layered hexagonal AlN doped with 33.3 cat% Sc, held flat, wz (0001) in-plane lattice, ε∥ = 0%, 1 SQS, Al32Sc16N48 by r²SCAN+rVV10 => CN_eff(Al) 3.6, average bond distance of Al to its bonded neighbors 1.861 Å, CN_eff(Sc) 4.4, average bond distance of Sc to its bonded neighbors 2.043 Å, CN_eff(N) 3.6, average bond distance of N to its bonded neighbors 1.909 Å
La-doped rocksalt Al0.67Sc0.33N with 8.33% of the cation sites substituted, fully relaxed Al28Sc16La4N48 supercell, one special quasi-random structure by r²SCAN+rVV10 => CN_eff(Al) 4.9, average bond distance of Al to its bonded neighbors 2.022 Å, CN_eff(Sc) 5.3, average bond distance of Sc to its bonded neighbors 2.184 Å, CN_eff(La) 5.5, average bond distance of La to its bonded neighbors 2.421 Å
cubic zinc-blende AlN with 4.17% of the cations substituted by Be and 4.17% by Hf, fully relaxed Al44Be2Hf2N48 supercell, one special quasi-random structure by r²SCAN+rVV10 => CN_eff(Al) 4.0, average bond distance of Al to its bonded neighbors 1.891 Å, CN_eff(Hf) 4.0, average bond distance of Hf to its bonded neighbors 2.023 Å, CN_eff(Be) 3.9, average bond distance of Be to its bonded neighbors 1.836 Å
wurtzite Al0.67Sc0.33N co-doped with Zn (8.33% of cation sites) and Si (8.33% of cation sites), fully relaxed Al24Sc16Si4Zn4N48 supercell, one special quasi-random structure by r²SCAN+rVV10 => CN_eff(Al) 3.9, average bond distance of Al to its bonded neighbors 1.900 Å, CN_eff(Sc) 3.9, average bond distance of Sc to its bonded neighbors 2.071 Å, CN_eff(Si) 3.9, average bond distance of Si to its bonded neighbors 1.784 Å
non-polar orthorhombic (Pbcn) HfO2 with Al on 12.5% of the cation sites and compensating vacancies on 3.12% of the O sites, with the dopants filling adjacent cation planes in turn, normal to the polar phase's b axis, unstrained Hf28Al4O62 supercell by r²SCAN+rVV10 => CN_eff(Al) 4.7, average bond distance of Al to its bonded neighbors 1.845 Å, CN_eff(Hf) 5.8, average bond distance of Hf to its bonded neighbors 2.076 Å, CN_eff(O) 2.8, average bond distance of O to its bonded neighbors 2.040 Å
wurtzite AlN with Ca on 25% of the cation sites and Si on 25% of the cation sites, stress-free, one quasi-random Al24Ca12Si12N48 cell by r²SCAN+rVV10 => CN_eff(Al) 3.8, average bond distance of Al to its bonded neighbors 1.899 Å, CN_eff(Ca) 4.1, average bond distance of Ca to its bonded neighbors 2.286 Å, CN_eff(Si) 3.6, average bond distance of Si to its bonded neighbors 1.757 Å
wurtzite Al0.75Sc0.25N with O on 6.25% of the anion sites and compensating vacancies on 2.08% of the cation sites, (0001) film at +2% biaxial strain, one quasi-random Al35Sc12N45O3 cell by r²SCAN+rVV10 => CN_eff(Al) 4.0, average bond distance of Al to its bonded neighbors 1.910 Å, CN_eff(Sc) 4.1, average bond distance of Sc to its bonded neighbors 2.094 Å, CN_eff(N) 3.8, average bond distance of N to its bonded neighbors 1.944 Å
wurtzite AlN with La on 16.7% of the cation sites, (0001) film at -2% biaxial strain, one quasi-random Al40La8N48 cell by r²SCAN+rVV10 => CN_eff(Al) 3.9, average bond distance of Al to its bonded neighbors 1.898 Å, CN_eff(La) 4.0, average bond distance of La to its bonded neighbors 2.320 Å, CN_eff(N) 3.5, average bond distance of N to its bonded neighbors 1.907 Å
layered hexagonal Al0.75Sc0.25N doped with 4.17 cat% B, held flat, fully relaxed Al34Sc12B2N48 supercell, one special quasi-random structure by r²SCAN+rVV10 => CN_eff(Al) 4.4, average bond distance of Al to its bonded neighbors 1.953 Å, CN_eff(Sc) 4.8, average bond distance of Sc to its bonded neighbors 2.103 Å, CN_eff(B) 3.0, average bond distance of B to its bonded neighbors 1.574 Å
wurtzite AlN co-doped with Mg (16.7% of cation sites) and Si (16.7% of cation sites), (0001) film, εxx = εyy = -2%, single SQS cell (Al32Mg8Si8N48) by r²SCAN+rVV10 => CN_eff(Al) 3.9, average bond distance of Al to its bonded neighbors 1.866 Å, CN_eff(Mg) 3.9, average bond distance of Mg to its bonded neighbors 2.004 Å, CN_eff(Si) 3.9, average bond distance of Si to its bonded neighbors 1.756 Å
rock salt Al0.75Sc0.25N with Zn on 18.8% of the cation sites and compensating vacancies on 6.25% of the N sites, stress-free, one quasi-random Al27Sc12Zn9N45 cell by r²SCAN+rVV10 => CN_eff(Al) 5.4, average bond distance of Al to its bonded neighbors 2.034 Å, CN_eff(Sc) 5.6, average bond distance of Sc to its bonded neighbors 2.167 Å, CN_eff(Zn) 4.9, average bond distance of Zn to its bonded neighbors 2.129 Å
wurtzite AlN with Be on 4.17% of the cation sites and O on 4.17% of the anion sites, fully relaxed Al46Be2N46O2 supercell, one special quasi-random structure by r²SCAN+rVV10 => CN_eff(Al) 4.0, average bond distance of Al to its bonded neighbors 1.884 Å, CN_eff(Be) 3.0, average bond distance of Be to its bonded neighbors 1.717 Å, CN_eff(N) 4.0, average bond distance of N to its bonded neighbors 1.878 Å
layered hexagonal AlN co-doped with 16.7 cat% B and 16.7 cat% Y, held flat, fully relaxed Al32B8Y8N48 supercell, one special quasi-random structure by r²SCAN+rVV10 => CN_eff(Al) 3.9, average bond distance of Al to its bonded neighbors 1.923 Å, CN_eff(B) 2.4, average bond distance of B to its bonded neighbors 1.429 Å, CN_eff(Y) 4.5, average bond distance of Y to its bonded neighbors 2.243 Å
monoclinic (P21/c) HfO2 with Al on 6.25% of the cation sites and compensating vacancies on 1.56% of the O sites, clamped to the polar phase's (111) plane at 0% biaxial strain, in its own lowest orientation, one quasi-random Hf30Al2O63 cell by r²SCAN+rVV10 (remark: the monoclinic phase is strongly distorted) => CN_eff(Al) 4.8, average bond distance of Al to its bonded neighbors 1.883 Å, CN_eff(Hf) 6.1, average bond distance of Hf to its bonded neighbors 2.107 Å, CN_eff(O) 3.1, average bond distance of O to its bonded neighbors 2.092 Å
Al-doped, O-deficient tetragonal ZrO2 (P42/nmc) with Al on 6.25% of cation sites and compensating vacancies on 1.56% of O sites, in-plane lattice fixed to the polar phase's (001) plane at -3% biaxial strain, most stable orientation of this phase, one Zr30Al2O63 special quasirandom structure by r²SCAN+rVV10 => CN_eff(Al) 4.0, average bond distance of Al to its bonded neighbors 1.803 Å, CN_eff(Zr) 6.4, average bond distance of Zr to its bonded neighbors 2.128 Å, CN_eff(O) 3.1, average bond distance of O to its bonded neighbors 2.100 Å
wurtzite Al0.67Sc0.33N with B on 16.7% of the cation sites, (0001) film at 0% biaxial strain, one quasi-random Al24Sc16B8N48 cell by r²SCAN+rVV10 => CN_eff(Al) 4.0, average bond distance of Al to its bonded neighbors 1.898 Å, CN_eff(Sc) 4.1, average bond distance of Sc to its bonded neighbors 2.094 Å, CN_eff(B) 3.1, average bond distance of B to its bonded neighbors 1.538 Å